Relaxed structures from a DFT study of CH3CHOH adsorbed on Ru(0001) precovered with 2.5 acac per nm²

They can include metastable forms and reference structures, such as a clean host or a free molecule. Learned potentials proposed many of the starting structures, and made any amorphous part.

A slab (C22H33O9Ru100), relaxed in rev-vdW-DF2 with the first 50 atoms held:
164
Lattice="13.5531 0 0 -6.7765 11.7373 0 0 0 25" pbc="T T F"
Ru 0 1.565 6
Ru 2.711 1.565 6
Ru 5.421 1.565 6
Ru 8.132 1.565 6
Ru 10.842 1.565 6
Ru -1.355 3.912 6
Ru 1.355 3.912 6
Ru 4.066 3.912 6
Ru 6.777 3.912 6
Ru 9.487 3.912 6
Ru -2.711 6.26 6
Ru 0 6.26 6
Ru 2.711 6.26 6
Ru 5.421 6.26 6
Ru 8.132 6.26 6
Ru -4.066 8.607 6
Ru -1.355 8.607 6
Ru 1.355 8.607 6
Ru 4.066 8.607 6
Ru 6.776 8.607 6
Ru -5.421 10.955 6
Ru -2.711 10.955 6
Ru 0 10.955 6
Ru 2.711 10.955 6
Ru 5.421 10.955 6
Ru 1.355 0.782 8.138
Ru 4.066 0.782 8.138
Ru 6.777 0.782 8.138
Ru 9.487 0.782 8.138
Ru 12.198 0.782 8.138
Ru 0 3.13 8.138
Ru 2.711 3.13 8.138
Ru 5.421 3.13 8.138
Ru 8.132 3.13 8.138
Ru 10.843 3.13 8.138
Ru -1.355 5.477 8.138
Ru 1.355 5.477 8.138
Ru 4.066 5.477 8.138
Ru 6.777 5.477 8.138
Ru 9.487 5.477 8.138
Ru -2.711 7.825 8.138
Ru 0 7.825 8.138
Ru 2.711 7.825 8.138
Ru 5.421 7.825 8.138
Ru 8.132 7.825 8.138
Ru -4.066 10.172 8.138
Ru -1.355 10.172 8.138
Ru 1.355 10.172 8.138
Ru 4.066 10.172 8.138
Ru 6.777 10.172 8.138
Ru 9.479 3.914 10.236
Ru 0.013 1.565 10.254
Ru 2.695 1.558 10.265
Ru 5.428 1.563 10.254
Ru 8.136 1.554 10.254
Ru 10.85 1.556 10.282
Ru -1.337 3.908 10.267
Ru 1.35 3.913 10.282
Ru 4.063 3.926 10.267
Ru 6.767 3.934 10.255
Ru -2.709 6.262 10.304
Ru 0.008 6.266 10.279
Ru 2.722 6.258 10.295
Ru 5.41 6.264 10.287
Ru 8.135 6.263 10.276
Ru -4.073 8.612 10.276
Ru -1.354 8.605 10.287
Ru 1.357 8.606 10.287
Ru 4.075 8.617 10.289
Ru 6.777 8.611 10.28
Ru -5.42 10.948 10.281
Ru -2.708 10.952 10.283
Ru -0.006 10.953 10.282
Ru 2.719 10.954 10.275
Ru 5.426 10.95 10.285
Ru 1.363 0.788 12.313
Ru 4.041 0.806 12.318
Ru 12.231 0.826 12.327
Ru 2.701 3.102 12.312
Ru 5.417 3.116 12.294
Ru 8.113 3.139 12.3
Ru 10.817 3.154 12.285
Ru -1.315 5.449 12.337
Ru 1.372 5.468 12.308
Ru 6.795 5.491 12.309
Ru 8.167 7.806 12.311
Ru -4.074 10.207 12.321
Ru 1.379 10.186 12.329
Ru 6.797 0.806 12.353
Ru 9.483 0.847 12.381
Ru 0.006 3.167 12.413
Ru 4.078 5.427 12.388
Ru 9.475 5.428 12.368
Ru -2.756 7.825 12.369
Ru 0.004 7.807 12.39
Ru 2.732 7.799 12.365
Ru 5.453 7.807 12.355
Ru -1.373 10.177 12.351
Ru 4.098 10.203 12.356
Ru 6.827 10.18 12.463
O 4.16 2.245 13.972
O 10.014 3.972 14.1
H 3.411 7.805 14.145
C 8.825 3.206 14.279
H -3.311 7.934 14.349
O 6.942 0.837 14.449
H 12.03 1.112 14.369
C 9.169 1.721 14.449
O 1.403 9.948 14.357
O -1.36 9.961 14.42
O 4.452 10.233 14.387
C 5.701 10.688 14.444
C -0.312 3.774 14.458
O -1.196 4.966 14.48
O 4.219 5.118 14.474
O 5.815 7.674 14.463
C 1.305 8.647 14.465
H -2.129 4.616 14.619
C 0.03 7.982 14.589
C -1.232 8.672 14.576
C 6.848 9.822 14.677
H 1.516 4.919 14.768
C 2.534 7.903 14.892
C 12.595 0.358 14.985
C 8.084 0.924 14.996
H -0.879 2.979 14.968
H 0.023 6.973 15.005
C 6.715 8.424 14.966
H 0.079 0.7 15.094
H 10.086 1.606 15.05
H 7.72 4.872 15.089
C -2.442 7.941 15.085
H -5.846 10.309 15.143
C 4.157 2.191 15.288
C 0.918 4.127 15.264
H 2.32 6.899 15.27
H 1.576 3.252 15.356
C 7.962 3.83 15.357
H -2.234 6.912 15.397
H 8.271 7.035 15.431
H 4.766 0.156 15.518
H 3.021 0.41 15.47
H 7.015 3.285 15.476
H 3.066 8.521 15.636
C 4.333 4.686 15.659
C 3.965 0.829 15.866
H -2.86 8.529 15.92
H 12.076 0.391 15.963
C 7.647 7.779 15.957
C 4.293 3.324 16.072
C 8.278 0.249 16.322
H 8.5 3.833 16.328
H 0.648 4.483 16.279
H 4.762 6.678 16.332
H 2.423 11.385 16.28
H 8.293 8.506 16.463
H 0.648 11.339 16.554
H 7.056 7.226 16.703
C 4.463 5.717 16.762
H 3.932 0.847 16.963
H 8.407 1.014 17.106
H 4.329 3.156 17.149
H 3.494 5.84 17.276
H 5.193 5.394 17.519

A slab (C22H33O9Ru100), relaxed in rev-vdW-DF2 with the first 50 atoms held:
164
Lattice="13.5531 0 0 -6.7765 11.7373 0 0 0 25" pbc="T T F"
Ru 0 1.565 6
Ru 2.711 1.565 6
Ru 5.421 1.565 6
Ru 8.132 1.565 6
Ru 10.842 1.565 6
Ru -1.355 3.912 6
Ru 1.355 3.912 6
Ru 4.066 3.912 6
Ru 6.777 3.912 6
Ru 9.487 3.912 6
Ru -2.711 6.26 6
Ru 0 6.26 6
Ru 2.711 6.26 6
Ru 5.421 6.26 6
Ru 8.132 6.26 6
Ru -4.066 8.607 6
Ru -1.355 8.607 6
Ru 1.355 8.607 6
Ru 4.066 8.607 6
Ru 6.776 8.607 6
Ru -5.421 10.955 6
Ru -2.711 10.955 6
Ru 0 10.955 6
Ru 2.711 10.955 6
Ru 5.421 10.955 6
Ru 1.355 0.782 8.138
Ru 4.066 0.782 8.138
Ru 6.777 0.782 8.138
Ru 9.487 0.782 8.138
Ru 12.198 0.782 8.138
Ru 0 3.13 8.138
Ru 2.711 3.13 8.138
Ru 5.421 3.13 8.138
Ru 8.132 3.13 8.138
Ru 10.843 3.13 8.138
Ru -1.355 5.477 8.138
Ru 1.355 5.477 8.138
Ru 4.066 5.477 8.138
Ru 6.777 5.477 8.138
Ru 9.487 5.477 8.138
Ru -2.711 7.825 8.138
Ru 0 7.825 8.138
Ru 2.711 7.825 8.138
Ru 5.421 7.825 8.138
Ru 8.132 7.825 8.138
Ru -4.066 10.172 8.138
Ru -1.355 10.172 8.138
Ru 1.355 10.172 8.138
Ru 4.066 10.172 8.138
Ru 6.777 10.172 8.138
Ru 9.479 3.914 10.236
Ru 0.013 1.565 10.254
Ru 2.695 1.558 10.265
Ru 5.428 1.563 10.254
Ru 8.136 1.554 10.255
Ru 10.85 1.556 10.282
Ru -1.337 3.908 10.267
Ru 1.35 3.913 10.282
Ru 4.063 3.926 10.267
Ru 6.767 3.934 10.255
Ru -2.709 6.262 10.304
Ru 0.007 6.266 10.278
Ru 2.722 6.258 10.295
Ru 5.41 6.263 10.287
Ru 8.135 6.263 10.276
Ru -4.073 8.612 10.276
Ru -1.354 8.605 10.287
Ru 1.357 8.606 10.287
Ru 4.075 8.617 10.29
Ru 6.777 8.611 10.28
Ru -5.42 10.948 10.28
Ru -2.708 10.951 10.283
Ru -0.006 10.953 10.282
Ru 2.719 10.954 10.275
Ru 5.426 10.95 10.285
Ru 1.363 0.788 12.313
Ru 4.041 0.805 12.318
Ru 12.231 0.825 12.327
Ru 2.701 3.102 12.312
Ru 5.417 3.116 12.294
Ru 8.113 3.139 12.301
Ru 10.817 3.154 12.285
Ru -1.315 5.448 12.337
Ru 1.372 5.468 12.308
Ru 6.795 5.49 12.309
Ru 8.167 7.806 12.311
Ru -4.074 10.207 12.321
Ru 1.379 10.185 12.329
Ru 6.797 0.805 12.352
Ru 9.482 0.847 12.381
Ru 0.006 3.166 12.413
Ru 4.079 5.426 12.389
Ru 9.475 5.428 12.368
Ru -2.755 7.825 12.37
Ru 0.004 7.806 12.39
Ru 2.732 7.799 12.365
Ru 5.453 7.807 12.356
Ru -1.373 10.177 12.351
Ru 4.097 10.202 12.356
Ru 6.827 10.18 12.462
O 4.161 2.244 13.971
O 10.016 3.969 14.101
H 3.409 7.802 14.146
C 8.825 3.204 14.28
H -3.315 7.927 14.341
O 6.94 0.837 14.448
H 12.021 1.115 14.362
C 9.167 1.719 14.449
O 1.403 9.947 14.357
O -1.361 9.96 14.419
O 4.449 10.232 14.387
C 5.697 10.69 14.442
C -0.312 3.772 14.458
O -1.195 4.965 14.48
O 4.221 5.115 14.473
O 5.82 7.676 14.463
C 1.304 8.646 14.466
H -2.128 4.615 14.619
C 0.029 7.98 14.588
C -1.233 8.669 14.571
C 6.846 9.828 14.675
H 1.517 4.915 14.771
C 2.533 7.901 14.894
C 12.588 0.362 14.98
C 8.081 0.924 14.996
H -0.88 2.977 14.967
H 0.022 6.971 15.004
C 6.718 8.429 14.966
H 0.071 0.706 15.091
H 10.084 1.604 15.051
H 7.724 4.872 15.092
C -2.444 7.937 15.078
H -5.849 10.318 15.142
C 4.158 2.189 15.288
C 0.918 4.123 15.265
H 2.318 6.898 15.272
H 1.575 3.247 15.356
C 7.963 3.829 15.358
H -2.234 6.91 15.391
H 4.764 0.153 15.516
H 3.019 0.41 15.47
H 7.015 3.286 15.476
H 8.251 7.021 15.456
H 3.066 8.519 15.636
C 4.338 4.684 15.658
C 3.965 0.827 15.865
H -2.865 8.526 15.911
H 12.065 0.396 15.957
C 7.647 7.791 15.965
C 4.296 3.321 16.071
C 8.273 0.248 16.322
H 8.502 3.829 16.329
H 0.648 4.477 16.28
H 4.77 6.676 16.328
H 2.417 11.383 16.282
H 8.309 8.52 16.448
H 0.642 11.339 16.555
H 7.05 7.272 16.731
C 4.475 5.715 16.761
H 3.933 0.845 16.962
H 8.403 1.014 17.107
H 4.333 3.154 17.149
H 3.51 5.837 17.282
H 5.211 5.392 17.512

A slab (C22H33O9Ru100), relaxed in rev-vdW-DF2 with the first 50 atoms held:
164
Lattice="13.5531 0 0 -6.7765 11.7373 0 0 0 25" pbc="T T F"
Ru 0 1.565 6
Ru 2.711 1.565 6
Ru 5.421 1.565 6
Ru 8.132 1.565 6
Ru 10.842 1.565 6
Ru -1.355 3.912 6
Ru 1.355 3.912 6
Ru 4.066 3.912 6
Ru 6.777 3.912 6
Ru 9.487 3.912 6
Ru -2.711 6.26 6
Ru 0 6.26 6
Ru 2.711 6.26 6
Ru 5.421 6.26 6
Ru 8.132 6.26 6
Ru -4.066 8.607 6
Ru -1.355 8.607 6
Ru 1.355 8.607 6
Ru 4.066 8.607 6
Ru 6.776 8.607 6
Ru -5.421 10.955 6
Ru -2.711 10.955 6
Ru 0 10.955 6
Ru 2.711 10.955 6
Ru 5.421 10.955 6
Ru 1.355 0.782 8.138
Ru 4.066 0.782 8.138
Ru 6.777 0.782 8.138
Ru 9.487 0.782 8.138
Ru 12.198 0.782 8.138
Ru 0 3.13 8.138
Ru 2.711 3.13 8.138
Ru 5.421 3.13 8.138
Ru 8.132 3.13 8.138
Ru 10.843 3.13 8.138
Ru -1.355 5.477 8.138
Ru 1.355 5.477 8.138
Ru 4.066 5.477 8.138
Ru 6.777 5.477 8.138
Ru 9.487 5.477 8.138
Ru -2.711 7.825 8.138
Ru 0 7.825 8.138
Ru 2.711 7.825 8.138
Ru 5.421 7.825 8.138
Ru 8.132 7.825 8.138
Ru -4.066 10.172 8.138
Ru -1.355 10.172 8.138
Ru 1.355 10.172 8.138
Ru 4.066 10.172 8.138
Ru 6.777 10.172 8.138
Ru 8.13 1.549 10.234
Ru 5.406 10.961 10.249
Ru 0.022 1.564 10.256
Ru 2.693 1.567 10.269
Ru 5.428 1.563 10.259
Ru 10.848 1.578 10.286
Ru -1.342 3.905 10.27
Ru 1.357 3.917 10.278
Ru 4.069 3.931 10.272
Ru 6.782 3.911 10.293
Ru 9.465 3.911 10.258
Ru -2.71 6.262 10.304
Ru 0.013 6.267 10.278
Ru 2.722 6.265 10.297
Ru 5.415 6.273 10.295
Ru 8.136 6.266 10.281
Ru -4.069 8.601 10.278
Ru -1.349 8.609 10.285
Ru 1.359 8.605 10.288
Ru 4.084 8.608 10.287
Ru 6.776 8.6 10.255
Ru 0 10.95 10.28
Ru -5.409 10.963 10.262
Ru -2.707 10.958 10.291
Ru 2.714 10.951 10.266
Ru 4.052 0.81 12.313
Ru 6.769 0.798 12.336
Ru 9.534 0.789 12.347
Ru 12.186 0.794 12.295
Ru 2.715 3.123 12.312
Ru 5.406 3.118 12.302
Ru 10.828 3.174 12.3
Ru -1.298 5.442 12.341
Ru 1.375 5.471 12.31
Ru 6.782 5.479 12.317
Ru -4.072 10.179 12.323
Ru 1.391 10.19 12.334
Ru 4.082 10.249 12.308
Ru 6.779 10.238 12.34
Ru 1.319 0.782 12.399
Ru 8.118 3.099 12.41
Ru -0.008 3.164 12.381
Ru 4.083 5.443 12.388
Ru 9.492 5.446 12.363
Ru -2.736 7.809 12.357
Ru 0.009 7.812 12.391
Ru 2.752 7.818 12.389
Ru 8.131 7.8 12.381
Ru 5.491 7.851 12.397
Ru -1.358 10.179 12.35
O 4.112 2.271 13.98
H 3.537 7.812 14.109
O 9.969 4.199 14.165
C 7.83 9.673 14.168
C 8.927 2.011 14.269
C 8.771 3.509 14.347
H -3.169 7.888 14.32
H -4.611 9.86 14.319
O 0.985 0.332 14.38
C -0.342 3.656 14.444
O 6.085 7.967 14.365
O -1.252 9.973 14.404
O 1.552 10.004 14.397
O 6.843 0.878 14.463
H 9.975 1.761 14.538
O -1.124 4.92 14.493
O 4.239 5.147 14.465
C 7.418 8.264 14.459
C -1.094 8.679 14.542
C 1.454 8.698 14.478
C 7.083 10.902 14.457
C 0.178 8.017 14.577
H -2.076 4.658 14.662
H -0.987 2.87 14.876
H 1.555 4.628 14.884
C 2.676 7.94 14.892
C 7.949 1.175 14.978
H 0.185 7.009 14.997
C -2.289 7.92 15.042
H 7.533 5.11 15.077
H 12.032 0.001 15.235
C 4.137 2.228 15.299
H 1.457 2.908 15.332
C 0.888 3.848 15.299
H -2.057 6.894 15.346
H 2.457 6.94 15.279
C 7.852 4.103 15.381
H 8.767 6.815 15.445
H 5.383 9.955 15.398
C 5.939 10.9 15.441
H 4.643 0.159 15.472
H 6.949 3.487 15.501
H 2.913 0.534 15.617
C 4.408 4.721 15.646
H 3.238 8.542 15.625
C 8.069 7.626 15.689
C 3.925 0.879 15.898
H -2.714 8.488 15.886
C 4.325 3.365 16.07
H 5.062 6.677 16.23
C 8.271 0.665 16.348
H 0.617 4.135 16.335
H 7.273 7.206 16.32
H 8.609 8.379 16.285
H 2.342 11.702 16.261
H 8.366 4.184 16.36
H 6.349 11.034 16.46
C 4.683 5.765 16.709
H 7.413 0.127 16.767
H 4.015 0.901 16.992
H 8.585 1.488 17.01
H 4.393 3.203 17.147
H 3.751 6.006 17.249
H 5.404 5.397 17.453

A slab (C22H33O9Ru100), relaxed in rev-vdW-DF2 with the first 50 atoms held:
164
Lattice="13.5531 0 0 -6.7765 11.7373 0 0 0 25" pbc="T T F"
Ru 0 1.565 6
Ru 2.711 1.565 6
Ru 5.421 1.565 6
Ru 8.132 1.565 6
Ru 10.842 1.565 6
Ru -1.355 3.912 6
Ru 1.355 3.912 6
Ru 4.066 3.912 6
Ru 6.777 3.912 6
Ru 9.487 3.912 6
Ru -2.711 6.26 6
Ru 0 6.26 6
Ru 2.711 6.26 6
Ru 5.421 6.26 6
Ru 8.132 6.26 6
Ru -4.066 8.607 6
Ru -1.355 8.607 6
Ru 1.355 8.607 6
Ru 4.066 8.607 6
Ru 6.776 8.607 6
Ru -5.421 10.955 6
Ru -2.711 10.955 6
Ru 0 10.955 6
Ru 2.711 10.955 6
Ru 5.421 10.955 6
Ru 1.355 0.782 8.138
Ru 4.066 0.782 8.138
Ru 6.777 0.782 8.138
Ru 9.487 0.782 8.138
Ru 12.198 0.782 8.138
Ru 0 3.13 8.138
Ru 2.711 3.13 8.138
Ru 5.421 3.13 8.138
Ru 8.132 3.13 8.138
Ru 10.843 3.13 8.138
Ru -1.355 5.477 8.138
Ru 1.355 5.477 8.138
Ru 4.066 5.477 8.138
Ru 6.777 5.477 8.138
Ru 9.487 5.477 8.138
Ru -2.711 7.825 8.138
Ru 0 7.825 8.138
Ru 2.711 7.825 8.138
Ru 5.421 7.825 8.138
Ru 8.132 7.825 8.138
Ru -4.066 10.172 8.138
Ru -1.355 10.172 8.138
Ru 1.355 10.172 8.138
Ru 4.066 10.172 8.138
Ru 6.777 10.172 8.138
Ru 4.065 3.917 10.247
Ru 6.77 3.927 10.248
Ru 9.476 3.914 10.237
Ru 0.015 1.561 10.258
Ru 2.695 1.563 10.274
Ru 5.425 1.562 10.287
Ru 8.136 1.554 10.259
Ru 10.849 1.554 10.281
Ru -1.334 3.909 10.266
Ru 1.351 3.906 10.279
Ru -2.708 6.26 10.302
Ru 0.006 6.268 10.273
Ru 2.723 6.264 10.29
Ru 5.412 6.267 10.283
Ru 8.138 6.265 10.272
Ru -4.073 8.614 10.279
Ru -1.353 8.605 10.286
Ru 1.358 8.605 10.288
Ru 4.075 8.619 10.293
Ru 6.776 8.609 10.281
Ru 5.424 10.949 10.284
Ru -5.421 10.95 10.28
Ru -2.707 10.956 10.277
Ru -0.003 10.954 10.281
Ru 2.718 10.954 10.275
Ru 1.355 0.807 12.312
Ru 4.044 0.781 12.342
Ru 12.229 0.822 12.326
Ru 2.708 3.125 12.325
Ru 8.114 3.141 12.309
Ru 5.419 3.156 12.302
Ru 10.819 3.154 12.28
Ru -1.313 5.446 12.336
Ru 4.073 5.42 12.342
Ru 1.373 5.474 12.299
Ru 6.801 5.493 12.303
Ru 8.159 7.802 12.312
Ru -4.077 10.186 12.313
Ru -1.366 10.17 12.341
Ru 1.377 10.185 12.331
Ru 6.796 0.811 12.363
Ru 9.483 0.845 12.382
Ru 0.01 3.167 12.41
Ru 9.473 5.425 12.367
Ru -2.753 7.821 12.37
Ru 0.009 7.801 12.391
Ru 2.736 7.794 12.372
Ru 5.447 7.797 12.362
Ru 4.097 10.203 12.358
Ru 6.824 10.178 12.465
O 4.108 3.801 14.02
O 10.04 3.942 14.104
H 3.391 7.785 14.175
C 8.849 3.181 14.285
H -3.326 7.864 14.306
O 3.893 0.825 14.394
H 12.063 1.118 14.381
C 9.181 1.692 14.448
O -1.379 9.938 14.397
O 1.39 9.947 14.363
O 4.462 10.251 14.383
C 5.719 10.693 14.431
O 6.947 0.823 14.46
C -0.298 3.767 14.456
O -1.182 4.96 14.48
O 5.763 7.691 14.489
C -1.245 8.646 14.547
C 1.296 8.648 14.483
H -2.113 4.605 14.62
C 0.026 7.971 14.589
C 6.855 9.807 14.672
H 1.529 4.907 14.777
C 2.529 7.917 14.929
C 12.629 0.357 14.986
C 8.089 0.909 15.004
H 10.099 1.568 15.046
H -0.868 2.972 14.963
H 0.023 6.963 15.007
C -2.455 7.906 15.047
C 6.671 8.423 15
H 0.117 0.691 15.084
H 7.778 4.85 15.127
H -5.835 10.283 15.144
C 4.379 3.7 15.311
C 0.93 4.113 15.269
H 2.304 6.926 15.338
H 1.584 3.233 15.36
C 8.008 3.803 15.381
H 5.263 5.651 15.354
H -2.235 6.887 15.381
H 7.06 3.261 15.505
H 8.198 7.03 15.533
C 4.104 1.187 15.585
H 3.066 8.552 15.654
H -2.9 8.502 15.862
H 12.123 0.383 15.971
C 4.374 2.513 16.025
C 4.655 4.998 15.999
C 7.554 7.775 16.033
H 3.704 5.529 16.176
C 8.279 0.246 16.337
H 8.56 3.786 16.344
H 0.656 4.465 16.284
H -2.024 11.046 16.342
H 2.422 11.379 16.302
C 4.028 0.089 16.62
H 8.184 8.499 16.565
H 0.646 11.341 16.575
H -3.75 11.367 16.581
H 6.928 7.226 16.753
H 5.151 4.85 16.967
H 8.411 1.018 17.114
H 4.582 2.617 17.09
H 4.219 0.45 17.638
